Simulation summary

According to DFT (PBEsol), D03-ordered triiron aluminide (P = 5 GPa) has a net spin moment of 1.41 μ_B/atom. As measured, Fe3Al (Fm-3m) at ambient pressure has a saturation moment per atom of 1.3 μB.
At the DFT (PBEsol) level, Li$_2$VNbO$_6$ (P4/m) (remark: doubtful) shows a CBM effective mass of 0.48 mₑ.
At the LDA (VWN) level, cementite-type nickel carbide shows a density of states within about 0.4 eV of the Fermi energy of 0.682 states/eV per atom.
According to PET-OMat-S (machine-learned potential), Co$_2$Ni (Cm) (+3% axial strain in the [001] direction) has an E$_{strain}$ of 6.441 meV/atom and a longitudinal stress in uniaxial tension (+) or compression (−) of 6.329 GPa.